DFT results

Q: What does PBEsol give for Ge1 Hf1 O4 in Pmmn, no. 59 (lattice parameters set to HfTiO₄ values) (remark: doubtful)?
A: The directionally averaged hole effective mass (harmonic mean) is 2.277 m_e.

Q: What does rev-vdW-DF2+U give for C₁₀H₂₂MnN₄O₁₆P₄ in P1̄, no. 2 (at p = 7.5 GPa) (remark: doubtful)?
A: The directionally averaged hole effective mass (harmonic mean) is 8.722 m_e.

Task: estimate the r²SCAN result for Bi2 Cs1 Nb1 Se6 in C2/m, no. 12 (remark: doubtful).
Answer: directionally averaged hole effective mass (harmonic mean) 0.556 m_e

Task: estimate the r²SCAN result for MgCdCoAs2O8 in P1 (-0.8% biaxial strain in the (001) plane) (remark: doubtful).
Answer: directionally averaged hole effective mass (harmonic mean) 5.165 m_e

Task: estimate the PBEsol result for N2 Ni1 O1 Sr3 in P4/mmm, no. 123 (+1.5% biaxial strain parallel to (001), zero out-of-plane strain) (remark: doubtful: the gap is so narrow that the bands may be inverted).
Answer: directionally averaged hole effective mass (harmonic mean) 0.846 m_e

Task: estimate the r²SCAN+rVV10 result for Cl2 Cr1 F1 in Immm, no. 71.
Answer: directionally averaged hole effective mass (harmonic mean) 1.947 m_e and largest single-site spin moment (m_max) 2.906 μB

Task: estimate the revTPSS result for O9 Pb3 Sn1 Ti2 in Cm, no. 8 (under uniaxial strain of -4.5% in the [001] direction, other dimensions fixed).
Answer: directionally averaged hole effective mass (harmonic mean) 0.535 m_e

Q: What does r²SCAN+D3(BJ) give for C₁₀H₉BrClNO₂ in P2₁, no. 4 (at p = 8 GPa)?
A: The directionally averaged hole effective mass (harmonic mean) is 2.480 m_e.

Task: estimate the WC result for In2 Nb1 O8 V1 in P2, no. 3 (lattice parameters set to In₂TaNbO₈ values) (remark: doubtful).
Answer: directionally averaged hole effective mass (harmonic mean) 3.259 m_e

Task: estimate the PBEsol+D3(BJ) result for Br4 Li2 Mg1 in Cmmm, no. 65 (remark: doubtful).
Answer: directionally averaged hole effective mass (harmonic mean) 0.981 m_e

Task: estimate the LDA result for Ge1 O3 Si1 in P2/c, no. 13.
Answer: directionally averaged hole effective mass (harmonic mean) 3.262 m_e

Q: What does HSE06 give for Cs4Na2SbP in P-6m2 (remark: doubtful)?
A: The directionally averaged hole effective mass (harmonic mean) is 0.868 m_e.

Q: What does r²SCAN+D3(BJ)-ATM give for C4H10N2O4 in Pccn (-2% biaxial strain in the (010) plane) (remark: doubtful)?
A: The directionally averaged hole effective mass (harmonic mean) is 6.357 m_e.

Q: What does r²SCAN give for Li2SiTe3 in Imm2?
A: The directionally averaged hole effective mass (harmonic mean) is 0.722 m_e.

Q: What does PBEsol give for Cs4TaNb3N8 in P-4?
A: The directionally averaged hole effective mass (harmonic mean) is 0.607 m_e and the median of the energy distribution of optical transitions is 4.279 eV.

Task: estimate the r²SCAN result for Mn2GeCl6 in C2/m.
Answer: directionally averaged hole effective mass (harmonic mean) 1.715 m_e and largest single-site spin moment (m_max) 4.525 μB